Computed values

When t-phase Hf0.5Zr0.5O2 (space group P42/nmc) with 6.25 cation% Si (-1% biaxial strain relative to the polar phase's (111) plane, lowest-energy orientation for this phase, one Hf15Zr15Si2O64 SQS cell) is calculated with HSE06 on r2SCAN+rVV10 geometries (remark: not checked against measurements; the tetragonal cell is distorted, and is tetragonal only on average), the highest occupied level relative to that of the polar Pca2_1 film, aligned at the anions is -0.12 eV and the ΔEC relative to the polar Pca21 film (aligned at the anions) is 0.03 eV. When HF/Ru(0001) is calculated with detailed balance with unit sticking on rev-vdW-DF2 (remark: this method missed its lab check on binding energies), the log10 of the desorption rate constant in s⁻¹ at 200 °C is 11.9, the log10 of the desorption rate constant in s⁻¹ at 300 °C is 12.2 and the log10 of the desorption rate constant in s⁻¹ at 400 °C is 12.3.